compound & space group & case & functional & remark & result \\
\hline
TaN & P-6m2 & freestanding 0.72 nm (0001) film, 5 atomic layers, both faces Ta-terminated, with 6.7 F atoms/nm² adsorbed in an ordered layer on the top face, 300 K, current along [11-20] & PBEsol + non-self-consistent spin-orbit coupling on rescaled r2SCAN geometries & not checked against measurements; functionals differ widely on its moments & width-normalised Sharvin conductance GSh/W 4.33 G₀/nm; conductance per unit cross-section in the ballistic limit 0.468 ×10¹⁵ S/m²; ballistic conductance per unit area relative to bulk 24.6; conductivity ratio σ/σ_bulk assuming equal, constant relaxation times 23.4; fraction of the adsorbate-free film's ballistic conductance along the same lattice direction 0.531 \\
TaP & I41md & freestanding 1.14 nm (001) film, 8 atomic layers, unlike faces with the top one Ta-terminated, with 9 H atoms/nm² adsorbed in an ordered layer on the top face, 300 K, current along the more conductive in-plane <100> axis & r²SCAN & not checked against measurements & Sharvin conductance per unit width with EF shifted by -0.2 eV 8.65 G₀/nm; Sharvin conductance per unit width with EF shifted by -0.1 eV 7.88 G₀/nm; Sharvin conductance per unit width with EF shifted by +0.1 eV 5.89 G₀/nm; Sharvin conductance per unit width with EF shifted by +0.2 eV 5.08 G₀/nm \\
Os2Al3 & I4/mmm & free-standing 1.27 nm thick (101) film, 21 atomic layers, both faces Al-terminated and cut 0.59 Å above the next Al layer, 300 K, current along [1-1-1] & RPBE on rescaled r2SCAN geometries & not checked against measurements; functionals differ widely on its moments & Sharvin conductance per unit width with EF shifted by -0.2 eV 4.53 G₀/nm; Sharvin conductance per unit width with EF shifted by -0.1 eV 4.71 G₀/nm; Sharvin conductance per unit width with EF shifted by +0.1 eV 3.76 G₀/nm; Sharvin conductance per unit width with EF shifted by +0.2 eV 3.24 G₀/nm \\
Nb3Al & Pm-3n & freestanding 0.2 nm (100) film, 1 atomic layer, both faces Al/Nb-terminated, 300 K, current along the more conductive in-plane <100> axis & RPBE on rescaled r2SCAN geometries & not checked against measurements; functionals differ widely on its moments & Sharvin conductance per unit width with EF shifted by -0.2 eV 2.78 G₀/nm; Sharvin conductance per unit width with EF shifted by -0.1 eV 2.42 G₀/nm; Sharvin conductance per unit width with EF shifted by +0.1 eV 3.65 G₀/nm; Sharvin conductance per unit width with EF shifted by +0.2 eV 3.60 G₀/nm \\